First-principles data

one-shot HSE06 on r²SCAN+rVV10 orbitals and geometries predicts that an isolated slab with 6 metal-atom layers built from bulk ferroelectric Pca21 HfO2 in the (100) orientation (c-axis polarization, clean 1×2 cell, 2 substitutional Sc on Hf and 1 O vacancy per 51 Å² cell, dopants at mid-thickness) (remark: not checked against measurements; the doped film is only metastable; includes a rearrangement of a face) has a Sc incorporation energy from bixbyite Sc2O3 with monoclinic HfO2 formed of 0.602 eV per Sc. one-shot HSE06 on r²SCAN+rVV10 orbitals and geometries gives an unsupported w-AlN(10-10) film (P6_3mc, 6 cation layers) (3×2 cell, bare, 1 Sc_Al per 92 Å² cell, dopants in the second cation layer) (remark: not checked against measurements) a solution energy (taking up rock-salt ScN and giving off wurtzite AlN) of 1.119 eV per Sc.